{"compound": "WMoS2Se2", "space_group": "P3m1", "system": "-1% axial strain in the [11-20] direction", "method": "GFN1-xTB (tight binding)", "remark": "doubtful", "me* [m_0]": 1.00}
{"compound": "NaBiHfTiO6", "space_group": "F-43m", "method": "DFT-r2SCAN", "mean atomic volume [Å^3/atom]": 12}
{"compound": "MoC", "space_group": "P3m1", "system": "biaxial ε∥ = +3%, (0001) plane", "method": "DFT (LDA)", "remark": "doubtful: the average over energy may be far from the value at the Fermi level itself, and can even change the other way", "density of electronic states g(E) within roughly 0.4 eV on either side of the Fermi level [states/eV per atom]": 0.448}
{"compound": "C", "space_group": "Fd-3m", "method": "GW (G0W0@PBE)", "computed band gap Eg [eV]": 5.4, "lab value": "band gap = 5.6 eV (diamond)"}